DFT results

- rhombohedral Ge5SnN8 in No. 166: mBJ (remark: doubtful) mh* (harmonic average over directions) 0.953 m₀
- monoclinic W4Se7S in No. 8, -2% biaxial strain in the (001) plane: PBE mh* (harmonic average over directions) 0.730 m₀
- rhombohedral Bi3AlO6 in No. 146: PBE (remark: doubtful) mh* (harmonic average over directions) 1.784 m₀
- InGaAlN3 in Cm: PBE (remark: doubtful) mh* (harmonic average over directions) 0.411 m₀
- aktashite (Cu6Hg3As4S12), -3% uniaxial strain along [0001], other dimensions held: PBEsol mh* (harmonic average over directions) 0.231 m₀, longitudinal stress in uniaxial tension (+) or compression (−) -3.373 GPa
- monoclinic Mg3CdZn2O6 in No. 8, -1% biaxial strain in the (001) plane: PBEsol (remark: doubtful) mh* (harmonic average over directions) 0.971 m₀
- cubic KSnF3 in No. 221: PBE mh* (harmonic average over directions) 0.237 m₀, Voigt–Reuss–Hill shear modulus 13.87 GPa, VRH Young's modulus 37.41 GPa, single-crystal elastic constant C11 83.95 GPa, single-crystal elastic constant C12 19.72 GPa
- tetragonal Sr2H2ClBr in No. 99: PBEsol mh* (harmonic average over directions) 0.793 m₀, Voigt–Reuss–Hill shear modulus 23.19 GPa, VRH Young's modulus 58.45 GPa, single-crystal elastic constant C11 79.03 GPa, single-crystal elastic constant C12 23.36 GPa
- orthorhombic BaSrZr2O6 in No. 25, -3% uniaxial strain along [100]: PBEsol (remark: doubtful) mh* (harmonic average over directions) 1.637 m₀
- SnSi4Ge5 in Cm: GFN1-xTB (tight binding) mh* (harmonic average over directions) 0.180 m₀
- orthorhombic Mo2STe3 in No. 44, -1% biaxial strain in the (010) plane: r²SCAN+rVV10 (remark: doubtful) mh* (harmonic average over directions) 1.047 m₀
- orthorhombic BaSrSnTiO6 in No. 47, +1.5% uniaxial strain along [001]: PBEsol (remark: doubtful) mh* (harmonic average over directions) 1.074 m₀
- rutile TiO2 in P42/mnm, +3.6% shear strain between [110] and [001]: vdW-DF mh* (harmonic average over directions) 3.275 m₀, ΔE vs. the undeformed cell 4.977 meV atom⁻¹, shear stress 4.053 GPa; vs measured: unstrained TiO2 (anatase, I41/amd): hole mass 0.8 m_e (298 K)
- monoclinic MgZnW2O8 in No. 3, -1% biaxial strain in the (001) plane: PBEsol (remark: doubtful) mh* (harmonic average over directions) 2.194 m₀
- trigonal InGa3Se4 in No. 156, on the lattice of InGa3S4: r2SCAN mh* (harmonic average over directions) 0.343 m₀
- PbSnO2 in P4mm, +1.5% uniaxial strain along [110]: rev-vdW-DF2 (remark: doubtful) mh* (harmonic average over directions) 2.009 m₀
- KZnInH6 in P-6m2: PBEsol mh* (harmonic average over directions) 0.987 m₀
- cubic Li2BiNbO6 in No. 225: LDA+U (remark: doubtful) mh* (harmonic average over directions) 1.540 m₀
- rhombohedral Ga5AlN6 in No. 146: LDA mh* (harmonic average over directions) 0.469 m₀
- monoclinic Al6P3AsSb2 in No. 6: revPBE mh* (harmonic average over directions) 0.283 m₀
- rhombohedral Lu2Se3 in No. 167: r2SCAN mh* (harmonic average over directions) 0.411 m₀
- orthorhombic YScInN3 in No. 63: PBEsol mh* (harmonic average over directions) 0.381 m₀, energy relative to the ordered I4mm structure -4.929 meV atom⁻¹
- orthorhombic Zr3SiO8 in No. 38, on the lattice of Zr3TiO8: LDA mh* (harmonic average over directions) 2.761 m₀
- Al4PSb3 in Pmm2, +1% biaxial strain in the (001) plane: r2SCAN (remark: doubtful) mh* (harmonic average over directions) 0.349 m₀
- Pb5S2Se3 in R-3m: PBEsol (remark: doubtful) mh* (harmonic average over directions) 0.110 m₀
- TlCl in Cmcm, +0.5% biaxial strain in the (100) plane: PBEsol mh* (harmonic average over directions) 0.469 m₀, ΔE vs. the undeformed cell 0.104 meV atom⁻¹, ⟨σ∥⟩ (tension positive) 0.160 GPa; vs measured: unstrained TlCl (CsCl structure, Pm-3m): hole mass 0.98 m_e (along perpendicular, polaron mass, X point)
- rhombohedral ScAlN2 in No. 166: PW91 mh* (harmonic average over directions) 0.495 m₀
- rhombohedral AlIn3PSb3 in No. 160: PBEsol (remark: doubtful: the gap is so narrow that the bands may be inverted) mh* (harmonic average over directions) 0.479 m₀
- YLaAl2O6 in P21/c, on the lattice of YLuAl2O6: r2SCAN mh* (harmonic average over directions) 1.519 m₀
- orthorhombic YAl2N3 in No. 36: PBE mh* (harmonic average over directions) 1.291 m₀
- monoclinic KH2PO3S in No. 8, -0.5% biaxial strain in the (010) plane: GLLB-SC (remark: doubtful) mh* (harmonic average over directions) 7.818 m₀
- 3C-SiC in F-43m, -1.5% uniaxial strain along [001]: PBE+D3(BJ) mh* (harmonic average over directions) 0.494 m₀, ΔE vs. the undeformed cell 2.510 meV atom⁻¹, longitudinal stress in uniaxial tension (+) or compression (−) -4.687 GPa; vs measured: unstrained SiC (3C, F-43m): hole mass 0.45 m_e